1. corundum (aluminum oxide), Mg-Y pair (MgAl–YAl), energetically preferred configuration in each charge state: DD-r2SCAN (remark: its two charges lie on unlike sites or axes; not checked against measurements) (0/-) level relative to the valence band maximum 2.09 eV, ∂(ε(0/-1) − E_VBM)/∂P 6 meV/GPa, pressure coefficient of the energy separation from the (0/-1) level up to the CBM 44 meV/GPa
2. gaseous Mo(vtms)(CO)4, name: tetracarbonyl(vinyltrimethylsilane)molybdenum: binary-encounter-Bethe (BEB) theory on Hartree-Fock orbitals with an ωB97M-V threshold (remark: not checked against measurements; a structure keeps a stray imaginary mode) peak electron-impact total ionization cross section (TICS) 31.3 Å², electron energy at which the ionization cross section peaks 80 eV
3. hexagonal rhenium (Re) (P6₃/mmc), Sc diffusion via vacancies, substituting for Re, as a complex with a vacant Re site: RPBE on r2SCAN geometries (remark: the same calculation in r2SCAN missed its lab check on differences between solutes) intrinsic diffusion activation energy (equilibrium vacancies) 4.19 eV, activation energy for diffusion with a frozen-in vacancy concentration 1.06 eV
4. a rearranged form of hydroxylated hexagonal La2O3(0001), with OH, after replacing 10.0 OH per nm² by Br, 1.20 nm² cell: r2SCAN+rVV10 (remark: a rebuilt layer, which a real surface needn't reach) change in vacuum level on surface modification, aligned to the potential in the slab interior 2.72 eV
5. elementary step cyclo[CH₂CH₂CH₂CH₂CH₂CH₂CHCH]* → cyclo[CH₂CH₂CH₂CHCH₂CH₂CHCH]* + H* on η2-phase CuAl(001) with mixed Al/Cu termination (lattice setting b < c < a): RPBE//rev-vdW-DF2 activation energy from the adsorbed reactant 2.17 eV, ETS relative to the gas-phase reactant 1.88 eV
6. RhSi (Pnma), antisite disorder, long-range order parameter 0.50, where 1 is ordered and 0 random, atoms at rest, averaged over directions: LDA + Kubo-Greenwood on PBEsol geometries (remark: not checked against measurements; the lattice partly rebuilt itself on relaxing; a cell changed shape, which a film might not allow; not fully relaxed) electrical resistivity in the T → 0 limit 248 micro-ohm cm
7. cubic trinickel silicide (Ni₃Si) (Pm3̄m), Ir diffusion via vacancies, substituting for Ni, as a complex with a vacant Ni site: RPBE on r2SCAN geometries (remark: the same calculation in r2SCAN missed its lab check) activation energy for diffusion with a frozen-in vacancy concentration 1.06 eV
8. bare C54-TiSi2(001), C atom (bonded to 3 H and C; one of 3 alike) of intact adsorbed SiH3(NiPr2), coverage 0.64 per nm²: r2SCAN on r2SCAN+rVV10 geometries (remark: the thin slab distorts; the surface is metastable, as it has a lower form; a bond of the surface opens; the hole is probably overscreened in this small cell; a charge-transfer final state, so the main line may lie higher) Q_Bader of C (final state, incl. core-hole charge) -1.11 e, screening electrons gained by the adsorbate with the core hole (Bader count, which overstates charge transfer) 0.43
9. F interstitial in low-density amorphous InGaZnO₄ (5.53 g/cm³), avg. over sites: r2SCAN + transition-state theory (remark: a learned potential made the glass; not checked against measurements; a lower hop is often missed; one hop doesn't show how mobile it is) log10(rate/s⁻¹) of the lowest-barrier F hop to a new site, q = -1, T = 100 °C -1.9, log10(rate/s⁻¹) of the lowest-barrier F hop to a new site, q = -1, T = 250 °C 2.3, log10(rate/s⁻¹) of the lowest-barrier F hop to a new site, q = -1, T = 400 °C 4.7
10. monoclinic HfO2 (P21/c), Si on Hf's site next to Sn on Hf's site, charge +1, spin 1/2, about C1 symmetry, nucleus: Sn with 6 O at 1.99 to 2.11 Å, part of the defect, 4.86 Å from the atom with the most spin: DFT-HSE06 (remark: the isotropic part lacks core polarization) isotropic component of the tin-119 hyperfine tensor 3.02 MHz, anisotropic ¹¹⁹Sn hyperfine coupling constant b (A∥ = a + 2b) -0.25 MHz
11. gas-phase ligand exchange Co(Me-amd)2 + SiH2Cl2 → Co(Me-amd)Cl + SiH2ClN(C(CH3)(NCH3))(CH3), Me-amd: N,N'-dimethylacetamidinate: PBE0-D3(BJ) on a saddle from the learned potential OrbMol-v2 (remark: not checked against measurements; DFT didn't confirm this saddle) transition-state electronic energy relative to the separated reactants (quartet path, step 1 of 2) -27.1 kJ/mol
12. single Sb adatom at a type-A step edge (square microfacet) of Au(111): transition-state theory on RPBE with r2SCAN+rVV10's prefactor (remark: the same calculation in r2SCAN+rVV10 missed its lab check on barriers; only a scale, as the barrier is under 3 kT) on-terrace surface-diffusion hopping rate per path at 250 °C 1.6e+11 s⁻¹, on-terrace surface-diffusion hopping rate per path at 400 °C 3e+11 s⁻¹
13. the reaction NH3* → NH2* + H* on Mo(321) precovered with 2.4 (Cp) per nm², 1.67 nm² cell: RPBE//rev-vdW-DF2 (remark: the layer has a lower arrangement that the search missed) activation energy from the adsorbed reactant 0.77 eV
14. 4H-silicon carbide, Mg-Mg pair (MgSi–MgSi), both on k sites of Si, spin moment 2 μB in charge state -2 and 1 μB in charge state -3: DD-r2SCAN (remark: the spin is unsure; the pair isn't bound at some charges) offset ΔQ of the potential energy curve minima for charge states -2 and -3 0.76 amu^½ Å, largest atomic displacement between the -2 and -3 charge states 0.07 Å
15. 1T-PtS₂ (monolayer, free-standing), defect: Pd adatom: r2SCAN+rVV10 (remark: not checked against measurements) E^f[D^0] with fcc Pd as the Pd reservoir 1.71 eV
16. hexagonal gallium(III) nitride (GaN) (P6₃mc), primary N recoil, wurtzite, PKA bonded to 4 Ga, 192-atom supercell at 0 K, recoil direction [-0.37 1 -0.63 0.32], 20° from the direction to a bonded neighbor, impact parameter 0.7 Å with the Ga atom 1.8 Å ahead, single trajectory at a PKA energy of 29.7 eV: HSE06 on r2SCAN geometries (remark: not checked against measurements; may depend on the k-points and the cell's size) maximum potential energy along the trajectory relative to the perfect crystal 24.40 eV
17. the gas-phase ligand exchange YCp3 + Al(CH3)3 → Y(CH3)Cp2 + Al(CH3)2Cp: collision-limit rate theory on ωB97M-V//ωB97X-D3(BJ) (remark: not checked against measurements; no saddle was found, and the real rate may be far lower) decadic logarithm of an upper limit on the reaction rate constant in cm³ per molecule per second at 100 °C in the high-pressure limit -23.8, decadic logarithm of an upper limit on the reaction rate constant in cm³ per molecule per second at 200 °C in the high-pressure limit -20.2, decadic logarithm of an upper limit on the reaction rate constant in cm³ per molecule per second at 300 °C in the high-pressure limit -17.8, decadic logarithm of an upper limit on the reaction rate constant in cm³ per molecule per second at 400 °C in the high-pressure limit -16.2
18. SiO₂ on the polar planes of SiC (4H polytype), Si atom (bonded to 4 C at 1.84 to 1.92 Å; bonded to the added C; 5.7 Å into the 4H-SiC from the interface at the Si face (0001) of 4H-SiC) at interstitial C (charge +2; 6.8 Å into the 4H-SiC from the interface at the Si face (0001) of 4H-SiC) in a stack: DFT-HSE06 (remark: one small model of the interface) ground-state IAO charge of Si 1.11 e
19. cubic diamond (carbon), Be-Mg pair (BeC–MgC), energetically preferred configuration in each charge state: DFT-HSE06 change in charged-state formation energy at EF = VBM, q = -1, hydrostatic ΔV/V = -1.5% 472 meV, change in charged-state formation energy at EF = VBM, q = -1, hydrostatic ΔV/V = +1.5% -470 meV, formation energy relative to the unstrained crystal at -2% biaxial strain in the (001) plane, most stable orientation, defect charge -1, Fermi energy at the valence band edge 804 meV, formation energy relative to the unstrained crystal at +2% biaxial strain in the (001) plane, most stable orientation, defect charge -1, Fermi energy at the valence band edge -1482 meV, ΔE_form (-1% strain, uniaxial stress ∥ [110], q = -1, EF at VBM, most stable orientation) 152 meV, ΔE_form (+1% strain, uniaxial stress ∥ [110], q = -1, EF at VBM, most stable orientation) -451 meV
20. trigonal diniobium nitride (Nb₂N) (P3̄1m), La diffusion via vacancies, substituting for Nb, as a complex with a vacant Nb site: RPBE on r2SCAN geometries (remark: the same calculation in r2SCAN missed its lab check) activation energy for diffusion with a frozen-in vacancy concentration 2.69 eV
21. beta-Si₃N₄ (101̄0) (clean surface), surface N atom (bonded to 4 Si; 1.9 Å below the adsorbate-free surface's top heavy atom) beside intact adsorbed Hf(NMe2)4, adsorbed at an areal density of 0.76/nm²: r2SCAN+rVV10 (remark: at best metastable, as a reacted form is lower; a bond of the surface opens) shortest N-Si bond distance 1.82 Å, longest N–Si bond length 2.07 Å
22. monoclinic gallium(III) oxide, Li-H pair (Li_{Ga}–Hᵢ), charge 0, at a 4-fold site of Ga, C1 symmetry, local vibrational mode: the 2nd highest of 2, a bend or wag of H across its bond to O: DFT-r2SCAN (remark: may lie within the host's longitudinal optical band) mode kinetic energy fraction on the defect H 0.83, mode kinetic energy fraction on the defect Li 0.06
23. reaction AlH(Cp)* → AlH* + (Cp)* on Al/Rh-terminated RhAl(110): harmonic transition-state theory on RPBE//rev-vdW-DF2 (remark: an adsorbate's ring lies on the surface, and has nearly left its metal) log10 of the forward rate constant in s⁻¹ at 200 °C 11.4, log10 of the forward rate constant in s⁻¹ at 300 °C 11.8, log10 of the forward rate constant in s⁻¹ at 400 °C 12.0
24. dangling bond on a silicon atom with two Si and one O nearest neighbors, in the vicinity of the HfSiO₄/Si(001) interface, 0.7 Å into the Si from interface 1, the upper (001) face of Si against HfSiO4, total charge 0, reaction: among the atoms of Si• + HCl, a step that breaks O-Hf and O-H and forms Si-H and Si-Cl: DFT-r2SCAN (remark: one path at one site in one model; the start was held apart, and is no minimum; not checked against measurements) EIS relative to neutral DB + HCl(g) 0.64 eV
25. one chlorine atom introduced into the amorphous W₄N structure, zero-point energy omitted, average of the model structures: RPBE on rescaled r2SCAN geometries (remark: not checked against measurements; a most stable site has a host atom moved to another place, and a lower one may have been missed; an unconverged hop may be higher; for H in metallic glasses such barriers are mostly above the measured ones; a learned potential made the glass) diffusion activation energy 2.96 eV
26. cubic copper (Cu) (Fm3̄m), substitutional Mo-Ti pair (both on Cu sites), supercell of 108 sites, pair distance 2.49 Å, ideal sites 2.53 Å apart, 4 shared host neighbours: DFT-r2SCAN (remark: this method missed its lab check on indium's pairs in Cu and Ag; the interaction reaches far, so further shells and periodic images may matter) E_bind (> 0 attractive, < 0 repulsive) 0.472 eV
27. reaction Ru(CH2CHCHCH2)(PhEt)* → Ru(cyclo[C(CHCH3)CHCHCHCHCH])(CH2CHCHCH2)* + H* on Ru(0001) precovered with 7.5 O per nm², 1.59 nm² cell, PhEt: ethylbenzene: harmonic transition-state theory on r2SCAN+rVV10//rev-vdW-DF2 (remark: the same calculation in rev-vdW-DF2 missed its lab check on clean surfaces' barriers; an adsorbate's ring lies on the surface, and has nearly left its metal; an adsorbed state may be short-lived; may be too fast, as any rise to the separated fragments isn't counted) log10 of the forward rate constant in s⁻¹ at 200 °C 10.1, log10 of the forward rate constant in s⁻¹ at 300 °C 10.6, log10 of the forward rate constant in s⁻¹ at 400 °C 10.9
28. Ni2Al3 (P-3m1), free-standing 0.2 nm thick (11-20) film, 1 atomic layer, 300 K, current along [1-100]: RPBE on rescaled r2SCAN geometries (remark: not checked against measurements) Sharvin conductance per width GSh/W at a Fermi-level offset of -0.2 eV 2.10 G₀/nm, Sharvin conductance per width GSh/W at a Fermi-level offset of -0.1 eV 2.70 G₀/nm, Sharvin conductance per width GSh/W at a Fermi-level offset of +0.1 eV 2.99 G₀/nm, Sharvin conductance per width GSh/W at a Fermi-level offset of +0.2 eV 2.94 G₀/nm
29. gaseous ReOF2, name: difluorooxorhenium: G0W0@ωB97X-D3(BJ)//ωB97X-D3(BJ) (remark: not checked against measurements) IE of occupied level 1, numbered from the top with degenerate levels merged 9.3 eV, IE of occupied level 2, numbered from the top with degenerate levels merged 9.8 eV, IE of occupied level 3, numbered from the top with degenerate levels merged 9.9 eV, IE of occupied level 4, numbered from the top with degenerate levels merged 14.3 eV, IE of occupied level 5, numbered from the top with degenerate levels merged 14.8 eV, IE of occupied level 6, numbered from the top with degenerate levels merged 14.9 eV
30. the reaction HCOOH* → COOH* + H* on Rh(111) precovered with 1.3 acac per nm², 1.57 nm² cell, acac: acetylacetonate: rev-vdW-DF2 (remark: not checked against measurements) reaction energy E_rxn, non-interacting separate adsorbates -0.72 eV
31. wurtzite AlN with Mg on 25% of the cation sites and Zr on 25% of the cation sites, with the dopants filling adjacent basal planes in turn, stress-free, Al24Mg12Zr12N48 cell, uniform polarization reversal through the layered hexagonal structure: DFT-r2SCAN (remark: the same calculation in r2SCAN+rVV10 missed its lab check; real films switch at far lower fields) intrinsic Ec from the steepest slope of the path (forward) 12.1 MV/cm, backward intrinsic coercive field (maximum-slope estimate from the switching path) 12.3 MV/cm
32. short-circuited Ir(111)/Hf₀.₅Zr₀.₅O₂(111)/Ir(111) capacitor with the film in the ferroelectric Pca2_1 phase, 6 cation planes thick, ordered alloy, fcc Ir strained to fit the film, abrupt single-domain model, polarization counted from cubic fluorite, with 1 O added for each outermost cation at its top interface: TASK on r2SCAN+rVV10 geometries (remark: not checked against measurements; such voltages were far off in lab checks, mostly with the wrong sign) built-in voltage Vbi (top minus bottom electron barrier, D = 0) 1.11 V